crystal & space group & system & theory & remark & result \\
\hline
Au$_{3}$As & Pm-3m & - & r2SCAN+SOC & - & volume 29.0 Å³ per atom \\
YTlSe$_{2}$ & R-3m & - & r2SCAN & - & volume 29.1 Å³ per atom \\
K$_{2}$ThCu$_{2}$S$_{4}$ & C2/m & +1.5% equibiaxial strain in (100), other strain components zero & PBEsol & doubtful & mean electronic relative permittivity 5.956; long-wavelength refractive index (mean over directions) 2.441 \\
Cd$_{2}$HgZnSe$_{4}$ & Amm2 & - & PBEsol & - & volume 26.8 Å³ per atom \\
PtSe2Cl6 & P-1 & - & HSE06+D3(BJ) & - & computed smallest direct gap 2.988 eV \\
TiAgB & Cmcm & - & MACE-MPA-0 (machine-learned potential) & - & volume 13.0 Å³ per atom \\
AlBN$_{2}$ & Cm & +1% equibiaxial strain in (100), other strain components zero & r2SCAN+rVV10 & - & computed band gap 3.42 eV \\
Ti$_{4}$RuCu & P4/mmm & - & PBEsol & - & bulk modulus 153 GPa \\